## bixbyite In$_2$O$_3$ (Ia-3), Ga-on-In substitution neighboring an In-site vacancy (GaIn–VIn), charge 0, spin 1/2, on the In site with 6 O at a mean 2.19 Å and the In site with 6 O at a mean 2.19 Å, about C1 symmetry, nucleus: In with 6 O at 2.10 to 2.47 Å, 3.33 Å from the atom with the most spin
HSE06 results
remark: the isotropic part lacks core polarization
principal ¹¹⁵In hyperfine value (smallest in size): -29.1 MHz
principal ¹¹⁵In hyperfine value (middle in size): -30.6 MHz
principal ¹¹⁵In hyperfine value (largest in size): -31.8 MHz

## diamond (C), C interstitial neighboring a C interstitial (C$_{\mathrm{i}}$–C$_{\mathrm{i}}$), charge +1, C2h symmetry, local vibrational mode: the 3rd highest of 5 found about its light atoms, shared by the defect's C and C
PBEsol at r²SCAN's lattice results
remark: the defect has a further local mode, which wasn't calculated
harmonic wavenumber: 1736 cm-1

## amorphous Si$_3$N$_4$ with 4.3×10¹⁴ cm⁻² NH$_2$ and 4.3×10¹⁴ cm⁻² NH, RuO4 adsorbed, lateral cell area 1.16 nm², under 10 Pa of gas
transition-state theory on optB88-vdW//r²SCAN+rVV10 results
remark: not checked against measurements; an electron probably moves on adsorption; its electronic state is in doubt; one patch of a glass that a learned potential made; the slab has a lower form
log10 of the equilibrium fractional coverage by the intact molecule, ignoring reactions (250 °C): -6.1

## GaMe adsorbed on α-cristobalite SiO2(101) with 4.9 single silanols per nm², coverage 0.61 per nm², intact
r²SCAN+rVV10 results
remark: at best metastable, as a reacted form is lower in r2SCAN+rVV10
net Bader charge on the adsorbate: 0.10 e
vacuum level shift on adsorption: 0.01 eV

## splitting of chemisorbed or physisorbed CH$_3$CH(CH$_3$)NC(CH$_3$)NC(CH$_2$)CH$_3$ into CH$_3$CH(CH$_3$)NC(CH$_3$)N* + CH$_3$CCH$_2$* on aluminum-terminated θ-CuAl$_2$(001)
r²SCAN+rVV10//rev-vdW-DF2 results
remark: the same calculation in rev-vdW-DF2 missed its lab check
activation barrier from the adsorbed reactant: 1.02 eV

## the reaction C2H5* → CH3CH* + H* on Mo(321)
harmonic transition-state theory on rev-vdW-DF2 results
remark: this method missed its lab check on barriers
log10 of the forward rate constant in s⁻¹ (200 °C): 5.7
log10 of the forward rate constant in s⁻¹ (300 °C): 6.9
log10 of the forward rate constant in s⁻¹ (400 °C): 7.7
log10 of the backward rate constant in s⁻¹ (300 °C, per site at unit coverages): 5.4

## SiF$_3$I on Si-terminated NiSi$_2$(111)
RPBE//rev-vdW-DF2 results
remark: the same calculation in rev-vdW-DF2 missed its lab check
adsorption energy (negative if bound): 0.16 eV
formation energy (against HF(g), SiH4(g), HI(g) and H2(g)): -3.82 eV

## amorphous In-Zn oxide (In:Zn = 1:3), O atom (bonded to 2 In and 2 Zn; 2.88 Å from the defect) at an O vacancy holding one H (charge +1; as H on metal; the missing O was bonded to 2 In and 2 Zn; nearest metals In at 2.1 Å, Zn at 2.2 Å, In at 2.5 Å, Zn at 2.7 Å and Zn at 2.7 Å)
r²SCAN results
remark: such values missed their lab check; a learned potential made the glass
quadrupole coupling C_Q of ¹⁷O: 3.80 MHz
field-gradient asymmetry η: 0.88

## intermediate (INT) between the reactants WO$_2$Cl$_2$ + HCHO and the addition product W(HCOO)(OH)Cl$_2$ in the gas phase, singlet, whose only reacting bonds are the old H-C and the new C-O
ωB97X-D3(BJ) results
H-C distance (bond that the reaction breaks): 1.10 Å
H-C Mayer bond order (bond that the reaction breaks): 0.92
H-O distance (bond that the reaction forms): 3.66 Å
H-O Mayer bond order (bond that the reaction forms): 0.00
C-O distance (bond that the reaction forms): 1.42 Å
C-O Mayer bond order (bond that the reaction forms): 0.90

## the aqueous cleavage of the Ge-Si bond of Ge(SiH3)(OH)2-SiH3 (a cluster model of SiGe) by water (helped by NH3), 3 further explicit waters, etchant at 1 mol/L, associative path
ωB97M-V/SMD//B3LYP-D4 results
remark: this method missed its lab check; the change with temperature is unreliable; ωB97M-V's barriers for Ge and SiGe are far above those from measured etch rates
Gibbs energy barrier at 80 °C (largest rise from the reactants or any minimum reached first): 122.7 kJ/mol
log10 of the Eyring rate per bond in s⁻¹ (80 °C, 1 mol/L of etchant): -5.3

## amorphous-phase Ga$_2$O$_3$, O atom (bonded to 3 Ga at 1.82 to 1.85 Å), quenched sample no. 1, free of defects
r²SCAN with semicore states results
remark: such values missed their lab check; a learned potential made the glass
quadrupole coupling C_Q of ¹⁷O: 6.05 MHz

## a 4-atom Cu cluster on Ti(0001), lowest form found, unreacted with the surface
r²SCAN+rVV10 results
remark: this method missed its lab check; the slab's magnetism may be an artefact
binding energy per atom against isolated adatoms (positive if bound): 0.33 eV
energy to detach one atom as an isolated adatom: 0.47 eV
energy per atom relative to the bulk metal: 0.19 eV
binding energy per atom against free atoms (positive if bound): 3.94 eV
energy to split into adsorbed clusters of 2 and 2 atoms: 0.31 eV

## a-SiN:H ([H] = 20 at.%, cell composition Si$_{44}$N$_{62}$H$_{26}$), reaction Si-H + NH3 → Si-NH2 + H2 of one molecule with one Si-H bond, evaluated at one typical 1.48 Å bond, with the attacked Si centre forming one Si–H bond (1.48 Å) and three Si–N bonds (1.73, 1.74, 1.81 Å), and the displaced H linked to 1 Si
r²SCAN+rVV10 results
remark: this method missed its lab check on reaction energies; the glass is a bond-switching model; includes a lasting rearrangement of the glass
reaction energy (from the free gas and the empty glass, with the by-product removed to the gas, negative if favourable): -0.39 eV

## gas-phase formation of SiHCl$_2$SiCl$_3$ and HCl from SiCl$_4$ and SiH$_2$Cl$_2$ by silylation
r²SCAN-D4//ωB97X-D3(BJ) results
remark: not checked against measurements
activation enthalpy at 298 K (from separated reactants, singlet path): 254.4 kJ/mol

## elementary step HCHO* → CH$_2$* + O* on EtCp-covered Ru(0001) (1.9 EtCp nm⁻²), 1.59 nm² surface supercell
optB88-vdW//rev-vdW-DF2 results
remark: the same calculation in rev-vdW-DF2 missed its lab check on clean surfaces' barriers; any barrier to entering the layer is left out
energy of the transition state relative to the gas-phase reactant: -0.44 eV

## clean bixbyite Y$_2$O$_3$(111), ligand transfer O* + SOCl2 → O-SOCl* + Cl*, which hands Cl to a top Y atom (originally bonded to 5 O), surface unit cell of 1.94 nm²
r²SCAN+rVV10 results
Bader charge of the reacting Y atom at the transition state: 2.20 e
Bader charge of the reacting O atom at the transition state: -1.29 e
Bader charge of the reacting S atom at the transition state: 1.81 e
Bader charge of the reacting Cl atom at the transition state: -0.53 e